Calculated properties

Calculations on the (110) surface of zinc-blende SnC (F-43m) (10.8 Å film, hydrogen-capped) with DFT-LDA yield an ionization potential of 4.62 eV. With PBEsol+D3(BJ), we obtain for the rhombohedral antimony (11-20) surface (R-3m) (6.6 Å thick film) an ionization potential of 4.62 eV.